- low quartz (SiO2), Mg–vacancy complex (Mg_Si–V_O), net spin 0 μB at charge 0 and 1 μB at charge -1, in a metastable form at charge -1: hybrid DFT (HSE06) (remark: one vibration describes it poorly; from an extrapolated curve; such values missed their lab check) Huang–Rhys factor for lattice relaxation after the charge-state change 0 → -1, evaluated in charge state -1 190
- bixbyite In2O3, Ga–vacancy complex (Ga_In–V_In), on the In site with 6 O neighbours at a mean 2.19 Å and the In site with 6 O neighbours at a mean 2.19 Å, net spin 0 μB at charge -1 and 1 μB at charge -2, in a metastable form at charge -1: DFT (r2SCAN) (remark: a lower electronic state was found; one charge is never the lowest (negative U); one vibration describes it poorly; from an extrapolated curve; such values missed their lab check) Huang–Rhys factor for lattice relaxation after the charge-state change -1 → -2, evaluated in charge state -2 110
- Si, Bi–Sb complex (Bi_Si–Sb_Si), net spin 1 μB at charge +1 and 0 μB at charge 0: DFT (r2SCAN) (remark: it has rearranged away from the named sites; the pair isn't bound at some charges; one vibration describes it poorly; from an extrapolated curve; such values missed their lab check) Huang–Rhys factor for lattice relaxation after the charge-state change +1 → 0, evaluated in charge state 0 16